Calculated properties

Task: estimate the r²SCAN result for Co2ZrO4 (I41/a).
Answer: theoretical density 6.22 g/cm³, formation energy ΔE_cp relative to the most competing phases 178 meV per atom and E_coh 5.89 eV atom⁻¹

Task: estimate the r2SCAN+rVV10 result for CuSn3As5 (P63/mmc).
Answer: theoretical density 5.81 g/cm³, formation energy ΔE_cp relative to the most competing phases 205 meV per atom, E_coh 3.20 eV atom⁻¹ and D(E_F) 0.46 per eV per atom

Q: What does r²SCAN give for LuMn2GaGe (I4mm)?
A: The theoretical density is 8.11 g/cm³, the E_coh is 3.98 eV atom⁻¹ and the D(E_F) is 0.489 per eV per atom.

Q: What does r²SCAN give for Fe11Co5 (Pm-3m)?
A: The theoretical density is 8.27 g/cm³, the formation energy ΔE_cp relative to the most competing phases is 10 meV per atom, the E_coh is 4.83 eV atom⁻¹ and the D(E_F) is 0.42 per eV per atom.

Q: What does r2SCAN+rVV10 give for Zn3TeSe2O4 (P21)?
A: The theoretical density is 5.59 g/cm³, the formation energy ΔE_cp relative to the most competing phases is 70 meV per atom and the E_coh is 3.55 eV atom⁻¹.

Q: What does r²SCAN give for zinc-blende aluminum monophosphide (F-43m)?
A: The theoretical density is 2.34 g/cm³, the formation energy ΔE_cp relative to the most competing phases is -587 meV per atom and the E_coh is 4.23 eV atom⁻¹.
In the lab, it shows a density of 2.42 g/cm³ and a cohesive energy of 198 kcal/mol (zincblende).

Q: What does r²SCAN give for MgSc2S4 (C2/m)?
A: The theoretical density is 2.99 g/cm³, the formation energy ΔE_cp relative to the most competing phases is 69 meV per atom and the E_coh is 5.08 eV atom⁻¹.

Task: estimate the r²SCAN result for TiVMn3Sn (P3m1).
Answer: theoretical density 6.91 g/cm³, E_coh 3.91 eV atom⁻¹ and D(E_F) 0.644 per eV per atom

Q: What does r2SCAN+rVV10 give for ScGaTe2Se (Cmc21)?
A: The theoretical density is 5.14 g/cm³, the formation energy ΔE_cp relative to the most competing phases is 46 meV per atom and the E_coh is 4.04 eV atom⁻¹.

Task: estimate the r²SCAN result for BaWF8 (P4nc).
Answer: theoretical density 5.53 g/cm³, formation energy ΔE_cp relative to the most competing phases 9 meV per atom and E_coh 4.97 eV atom⁻¹

Q: What does r²SCAN give for Ca2ScSbO6 (P21/c)?
A: The theoretical density is 4.68 g/cm³, the formation energy ΔE_cp relative to the most competing phases is -54 meV per atom and the E_coh is 5.74 eV atom⁻¹.

Q: What does r²SCAN give for Zn2MoTc2N6 (Cm)?
A: The theoretical density is 7.46 g/cm³, the formation energy ΔE_cp relative to the most competing phases is 42 meV per atom and the E_coh is 4.76 eV atom⁻¹.

Task: estimate the r²SCAN result for GaTi2SiN5 (P21/c).
Answer: theoretical density 4.27 g/cm³, formation energy ΔE_cp relative to the most competing phases 109 meV per atom, E_coh 5.79 eV atom⁻¹ and D(E_F) 0.18 per eV per atom

Q: What does r²SCAN give for BaFeTe3 (C2)?
A: The theoretical density is 5.71 g/cm³, the formation energy ΔE_cp relative to the most competing phases is 71 meV per atom and the E_coh is 3.54 eV atom⁻¹.

Q: What does r²SCAN give for Ni6SiB (Pmc21)?
A: The theoretical density is 8.09 g/cm³, the formation energy ΔE_cp relative to the most competing phases is 79 meV per atom, the E_coh is 5.11 eV atom⁻¹ and the D(E_F) is 0.64 per eV per atom.

Q: What does r²SCAN give for La4Co3Ru (R-3m)?
A: The theoretical density is 6.40 g/cm³, the formation energy ΔE_cp relative to the most competing phases is 88 meV per atom, the E_coh is 4.59 eV atom⁻¹ and the D(E_F) is 0.76 per eV per atom.